First-principles data

When RbSrGaF6 [P312] is calculated with r2SCAN shifted to the HSE06 gap, the index of refraction at 589 nm for light polarized perpendicular to the c-axis is 1.39 and the refractive index along the c axis at 589 nm is 1.37.
When Cs3GaBr4 [Pmn21] is calculated with r2SCAN+rVV10, the average QTAIM charge of Cs is 0.84 e, the average QTAIM charge of Ga is 0.60 e and the average QTAIM charge of Br is -0.78 e.
We ran DFT (r2SCAN) on AlLaCa₂N [P4/mmm] and found that its lanthanum site moment is 0.03 μB and its aluminum site moment is 0.21 μB.
When Sn₃As₂S₆ [P-3] is calculated with r2SCAN+rVV10, the elastic constant C11 is 50.7 GPa, the elastic constant C12 is 30.8 GPa, the elastic constant C13 is 27.7 GPa, the elastic constant C33 is 61.4 GPa, the elastic constant C44 is 21.9 GPa and the elastic constant C14 is 9.4 GPa.
We ran DFT (r2SCAN) on PdRhLa₂P₂O₂ [P-4m2] and found that its D(E_F) is 0.36 per eV per atom.
We ran DFT (r2SCAN) on AgMgY [Pnma] and found that its electric field gradient (EFG) V_zz at yttrium nuclei is 4.76 ×10²¹ V/m², its Y quadrupolar asymmetry parameter η_Q is 0.00, its electric field gradient (EFG) V_zz at magnesium nuclei is 0.64 ×10²¹ V/m², its Mg quadrupolar asymmetry parameter η_Q is 0.49, its abs(C_Q) for Mg is 3.07 MHz and its highest NQR transition frequency for Mg is 0.884 MHz.
We ran r2SCAN+U on VCrO₃ [P1] and found that its electron effective mass along b is 4.8 m_0 and its m_e*[100] is 35 m_0.
When PaNi₂YO₆ [P2₁/c] is calculated with r2SCAN+U, the antiferromagnetic-to-paramagnetic transition temperature is 19 K, the T_MF is 32 K, the Curie–Weiss temperature is 23 K, the spin wave (SW) bandwidth W_SW is 15 meV, the maximum magnon velocity is 1.2 km s⁻¹ and the minimum spin-wave velocity is 0.67 km s⁻¹.
When RaPbS₂O₈ [Pmc2₁] is calculated with DFT (r2SCAN), the m_e*[100] is 0.65 m_0, the electron effective mass along the c axis is 0.78 m_0 and the electron effective mass along b is 6.2 m_0.
When Sn₃HgTl₂Cl₈ [R3m] is calculated with r2SCAN+rVV10, the calculated band gap is 2.79 eV.
When In₂Pd₃RhLa₂ [P3m1] is calculated with DFT (r2SCAN), the formation energy is -0.81 eV/atom.
We ran DFT (r2SCAN) on Pd₄HfMg₅ [P4/mmm] and found that its mean Bader atomic volume of magnesium is 5.8 Å^3, its mean Bader atomic volume of hafnium is 33.4 Å^3 and its mean Bader atomic volume of palladium is 26.7 Å^3.
We ran DFT (r2SCAN) on Bi₃O₁₄P₃ [C2] and found that its distance between nearest oxygen atoms is 1.21 angstrom, its closest P–O contact distance is 1.54 angstrom and its closest Bi–O contact distance is 2.22 angstrom.
When VYKBr₆ [P-31c] is calculated with r2SCAN+U+rVV10, the abs(C_Q) for Br is 87.2 MHz and the highest NQR transition frequency for Br is 45.2 MHz.
We ran DFT (r2SCAN) on AuRu₂Y₃ [P4/mmm] and found that its Y 4d projected DOS at the Fermi level (states/eV per Y atom) is 0.40, its Ru 4d projected DOS at the Fermi level (states/eV per Ru atom) is 0.49 and its Au 5d projected DOS at the Fermi level (states/eV per Au atom) is 0.083.
When CoYC₂ [Cmcm] is calculated with DFT (r2SCAN), the electric field gradient (EFG) V_zz at yttrium nuclei is 5.80 ×10²¹ V/m², the Y quadrupolar asymmetry parameter η_Q is 0.95, the electric field gradient (EFG) V_zz at cobalt nuclei is 2.55 ×10²¹ V/m², the Co quadrupolar asymmetry parameter η_Q is 0.55, the abs(C_Q) for Co is 25.9 MHz and the highest NQR transition frequency for Co is 5.37 MHz.
We ran r2SCAN+rVV10 on C₂₅H₃₀Cl₂FeN₆O₈ [P1] and found that its cell volume per atom is 9.6 Å³ per atom.
When C22H27Cl2NPb [C2] is calculated with r2SCAN+rVV10, the mean Bader atomic volume of nitrogen is 7.3 Å^3, the mean Bader atomic volume of hydrogen is 6.4 Å^3, the mean Bader atomic volume of lead is 21.2 Å^3, the mean Bader atomic volume of carbon is 11.3 Å^3 and the mean Bader atomic volume of chlorine is 34.3 Å^3.
When AmNaCs₂F₆ [Fm-3m] is calculated with DFT (r2SCAN), the E_hull is 13 meV per atom, the cohesion energy is 4.37 eV/atom, the crystal density is 5.56 g cm⁻³ and the E_form (SOC) is -3.387 eV/atom.
We ran r2SCAN+U on MnMoO₃(SeO₃)·H₂O [P-1] and found that its effective mass m_n* for electrons 8° away from [110] is 2.8 m_0, its effective mass m_n* for electrons 12° away from [1−10] is 8.6 m_0 and its effective mass of electrons at an angle of 4° to the crystallographic c axis is 35 m_0.
When AuRh₃Zr₂ [P-3m1] is calculated with DFT (r2SCAN), the shear modulus of elasticity is 49.4 GPa, the Young's modulus of elasticity is 136 GPa, the Poisson's ratio is 0.38, the crystal density is 11.5 g cm⁻³, the inverse volume compressibility is 193 GPa and the universal elastic anisotropy index is 3.0.
When AgPt₂PdCa₄ [R-3m] is calculated with DFT (r2SCAN), the ρλ product along the least favorable axis is 21.3 ×10⁻¹⁶ Ω m².
We ran DFT (r2SCAN) on Co₂Mg₁₁ [I-43m] and found that its interstitial electron count per f.u. is 0.32.
When Al₄Ga₂Zn [R-3m] is calculated with DFT (r2SCAN), the cell volume per atom is 16.0 Å³ per atom.
When SrAgIn [Pnma] is calculated with DFT (r2SCAN), the lightness (L*) is 84, the a* value is -2, the CIELAB b* is 1 and the C* value in CIELAB color space is 3.
We ran DFT (r2SCAN) on Rh₃CeB₂ [P6/mmm] and found that its bulk modulus B is 220 GPa.
We ran DFT (r2SCAN) on HgNaF₄ [C2/m] and found that its calculated E_g (direct) is 1.04 eV and its calculated band gap with SOC is 0.83 eV.
We ran r2SCAN+rVV10 on Cd₄AsTe₂I [I-42m] and found that its average QTAIM charge of Cd is 0.61 e, its average QTAIM charge of As is -0.72 e, its average QTAIM charge of Te is -0.61 e and its average QTAIM charge of I is -0.49 e.
When UPtBaO₆ [P-31c] is calculated with DFT (r2SCAN), the formation energy is -2.43 eV/atom.
We ran hybrid DFT (HSE06) on AcOI [P4/nmm] and found that its calculated band gap is 4.81 eV.
When Ir₃Ti₂Ca [P4/mmm] is calculated with DFT (r2SCAN) (remark: metallic, and in good metals electrons carry most of the heat), the bulk/shear modulus ratio is 2.02, the v_l is 4.64 km s⁻¹, the transverse elastic wave velocity v_t is 2.53 km s⁻¹, the mean sound velocity v_m is 2.83 km s⁻¹, the Debye temperature T_D is 330 K and the minimum lattice thermal conductivity is 0.83 W m-1 K-1.
We ran r2SCAN+rVV10 on Rb₄As₃ [Cmcm] and found that its cell volume per atom is 36.0 Å³ per atom.